[r2SCAN] RaPbSn in P3m1: closest Pb–Sn contact distance = 3.05 angstrom, closest Ra–Sn contact distance = 3.60 angstrom
[r²SCAN+rVV10] Ni₃Cs₂S₄ in P6₃/mmc: main component Vzz of the EFG tensor at Cs = 1.69 ×10²¹ V/m², EFG asymmetry parameter η at the Cs site = 0.00, magnitude of CQ(Cs) = 0.140 MHz, position of the highest-frequency peak in the cesium NQR spectrum = 0.030 MHz, main component Vzz of the EFG tensor at Ni = -11.6 ×10²¹ V/m², EFG asymmetry parameter η at the Ni site = 0.45
[r2SCAN] Ga₂Ca₃Sr in Pmc2₁: CIELAB lightness L* = 80, CIELAB a* (+ red, − green) = -4, CIELAB b* = 1, chroma in the CIE L*a*b* colour space = 4
[HSE06] CaSrTl₂Cl₆ in R3: calculated band gap = 5.40 eV